{"formula": "ditungsten nitride", "sg": "I4₁/amd", "case": "Pd-for-N substitution", "xc": "optB86b-vdW on r2SCAN geometries", "remark": "not checked against measurements; the host's order may not be its lowest", "E_sol(Pd) vs. bulk Pd and N₂ [eV]": 6.35}
{"formula": "Al₃Ni₂", "sg": "P3̄m1", "case": "Ag-for-Al substitution, lowest-energy inequivalent site, rich limits bounded by the elemental phases or spontaneous vacancy formation, competing compounds not considered", "xc": "r2SCAN", "remark": "not checked against measurements", "solution energy of Ag under Ni-rich conditions, relative to bulk Ag [eV]": 0.80, "solution energy of Ag under Al-rich conditions, relative to bulk Ag [eV]": 1.87}
{"formula": "tungsten carbide", "sg": "P6̄m2", "case": "In-for-W substitution, element-rich limits at μi = μi(pure element) or where a vacancy formation energy reaches zero, other compounds neglected", "xc": "RPBE on r2SCAN geometries", "remark": "not checked against measurements", "solution energy of In under W-rich conditions, relative to bulk In [eV]": 5.93, "solution energy of In under C-rich conditions, relative to bulk In [eV]": 5.53}
{"formula": "W", "sg": "Pm-3n", "case": "interstitial Rh", "xc": "PBEsol on r2SCAN geometries", "remark": "not checked against measurements", "dissolution energy of Rh, referenced to bulk Rh [eV]": 6.60}
{"formula": "interstitially incorporated Pt in amorphous Si₂N₂O", "case": "q = +2, midgap Fermi level, mean over the most stable site in each supercell", "xc": "HSE06 on r2SCAN geometries", "remark": "not checked against measurements; a learned potential made the glass; the guest binds to a flaw of the glass in some cells", "E_sol (ref. free Pt atom) [eV]": -0.34}
{"formula": "nickel monosilicide", "sg": "Pnma", "case": "Sc-for-Ni substitution, element-rich limits at μi = μi(pure element) or where a vacancy formation energy reaches zero, other compounds neglected", "xc": "RPBE on r2SCAN geometries", "remark": "not checked against measurements", "solution energy of Sc under Ni-rich conditions, relative to bulk Sc [eV]": 1.90, "solution energy of Sc under Si-rich conditions, relative to bulk Sc [eV]": 0.97}
{"formula": "amorphous MgAl2O4", "case": "one H2 molecule, at one cell's lowest site, centred 2.37 Å from the nearest atom of the undisturbed glass, closest contact H to O 2.31 Å", "xc": "PBE0-D3(BJ) on r2SCAN+rVV10 geometries", "remark": "not checked against measurements; a learned potential made the glass", "E(host + dissolved gas) − E(host) − E(free gas) [eV]": 0.22}
{"formula": "zirconium diboride", "sg": "P6/mmm", "case": "Si-for-Zr substitution", "xc": "r2SCAN", "remark": "not checked against measurements; may not be converged with the cell's size", "defect formation energy of dissolved Si, chemical potentials fixed by bulk Si and bulk Zr [eV]": 6.35}
{"formula": "zirconium monocarbide", "sg": "Fm3̄m", "case": "Os-for-Zr substitution, element-rich limits at μi = μi(pure element) or where a vacancy formation energy reaches zero, other compounds neglected", "xc": "optB86b-vdW on r2SCAN geometries", "remark": "not checked against measurements", "solution energy of Os under Zr-rich conditions, relative to bulk Os [eV]": 3.47, "solution energy of Os under C-rich conditions, relative to bulk Os [eV]": 2.29}
{"formula": "Ti interstitial in hydrogenated amorphous silicon carbonitride (a-SiCN:H, 21 at.% H)", "case": "q = +1, midgap Fermi level, mean over the most stable site in each supercell", "xc": "r2SCAN", "remark": "not checked against measurements; the glass is a bond-switching model; the guest binds to a flaw of the glass in some cells", "E_sol (ref. bulk Ti) [eV]": -1.72, "E_sol (ref. free Ti atom) [eV]": -6.37}
{"formula": "interstitially incorporated Ir in amorphous GeO₂", "case": "q = -1, midgap Fermi level, mean over the most stable site in each supercell", "xc": "HSE06 on r2SCAN geometries", "remark": "not checked against measurements; a learned potential made the glass", "E_sol (ref. free Ir atom) [eV]": -2.41}
{"formula": "an extra Ag atom in fluorosilicate glass (SiOF) with 7% F", "case": "charge 0, mean over cells' lowest sites", "xc": "r2SCAN+rVV10 on r2SCAN geometries", "remark": "not checked against measurements; the glass is a bond-switching model", "E_sol (ref. bulk Ag) [eV]": 2.63, "E_sol (ref. free Ag atom) [eV]": -0.54}
{"formula": "an extra Y atom in amorphous SiOₓ with x = 1.5", "case": "charge +2, Fermi level at mid-gap, mean over cells' lowest sites", "xc": "DD-PBE0 on r2SCAN geometries", "remark": "not checked against measurements; the glass is a bond-switching model; the glass settled further in some cells; charge or spin leaves the guest in some cells", "E_sol (ref. free Y atom) [eV]": -2.68}
{"formula": "titanium mononitride", "sg": "Fm3̄m", "case": "Bi-for-N substitution", "xc": "optB86b-vdW on r2SCAN geometries", "remark": "not checked against measurements", "E_sol(Bi) vs. bulk Bi and N₂ [eV]": 12.75}
{"formula": "amorphous GeS₂ network", "case": "one Xe atom, most stable site in a single supercell, center 3.81 Å from the nearest unperturbed host atom, shortest guest–host distance d(Xe–S) = 3.88 Å", "xc": "rev-vdW-DF2 on r2SCAN+rVV10 geometries", "remark": "not checked against measurements; a learned potential made the glass", "E(host + dissolved gas) − E(host) − E(free gas) [eV]": -0.39}
{"formula": "rhodium aluminide", "sg": "Pm3̄m", "case": "Zr-for-Rh substitution, element-rich limits at μi = μi(pure element) or where a vacancy formation energy reaches zero, other compounds neglected", "xc": "PBEsol on r2SCAN geometries", "remark": "not checked against measurements; may not be converged with the cell's size", "solution energy of Zr under Rh-rich conditions, relative to bulk Zr [eV]": 3.19, "solution energy of Zr under Al-rich conditions, relative to bulk Zr [eV]": 1.26}
{"formula": "trinickel silicide", "sg": "Pm3̄m", "case": "Ge in an interstitial position", "xc": "r2SCAN", "remark": "not checked against measurements; it pushes an atom of Si off its site", "dissolution energy of Ge, referenced to bulk Ge [eV]": 3.92}
{"formula": "niobium mononitride", "sg": "P6̄m2", "case": "bound F–vacancy pair, with the vacancy on the Nb site,, vacancy creation plus F insertion beside 2 Nb and 4 N, HF dissociating to supply F and give off H₂, removed Nb at the pure element's chemical potential", "xc": "r2SCAN", "remark": "not checked against measurements", "E_sol (no ZPE) [eV]": 4.18, "ZPE-corrected solution energy [eV]": 4.15}
{"formula": "dititanium nitride", "sg": "P4₂/mnm", "case": "La-for-Ti substitution", "xc": "optB86b-vdW on r2SCAN geometries", "remark": "not checked against measurements", "defect formation energy of dissolved La, chemical potentials fixed by bulk La and bulk Ti [eV]": 4.12}
{"formula": "an extra Sb atom in amorphous Si3N4", "case": "charge +3, Fermi level at mid-gap, mean over cells' lowest sites", "xc": "PBEsol on r2SCAN geometries", "remark": "not checked against measurements; a learned potential made the glass; the guest binds to a flaw of the glass in some cells", "E_sol (ref. free Sb atom) [eV]": 1.10}
{"formula": "an extra Ru atom in amorphous Ta50N32O18", "case": "relaxed from the largest voids, mean over sites", "xc": "r2SCAN", "remark": "not checked against measurements; a learned potential made the glass; an estimate, as the glass settled further at some sites; the glass settled further at some sites", "E_sol (ref. bulk Ru) [eV]": 0.69}
{"formula": "titanium disilicide", "sg": "Fddd", "case": "Cr-for-Si substitution", "xc": "RPBE on r2SCAN geometries", "remark": "not checked against measurements", "defect formation energy of dissolved Cr, chemical potentials fixed by bulk Cr and bulk Si [eV]": 1.73}
{"formula": "Rh interstitial in a-SiBCN with 8% H", "case": "defect charge 0, energetically preferred site of each cell, arithmetic mean over cells", "xc": "r2SCAN", "remark": "not checked against measurements; the glass is a bond-switching model; the guest binds to a flaw of the glass in some cells; the glass settled further in some cells; charge or spin leaves the guest in some cells", "E_sol (ref. bulk Rh) [eV]": 0.47, "E_sol (ref. free Rh atom) [eV]": -4.94}
{"formula": "an extra Ir atom in amorphous Si4O5N2", "case": "charge +1, Fermi level at mid-gap, mean over cells' lowest sites", "xc": "PBEsol on r2SCAN geometries", "remark": "not checked against measurements; a learned potential made the glass; an electronic state is unsure", "E_sol (ref. bulk Ir) [eV]": 4.15, "E_sol (ref. free Ir atom) [eV]": -4.23}